Simulation summary

| Compound | Space group | Case | Functional | Surface formation energy [J m⁻²] |
|---|---|---|---|---|
| TiCoP | Pnma | (010) facet, film thickness 7.0 Å | PET-OMat-S (machine-learned potential) | 2.38 |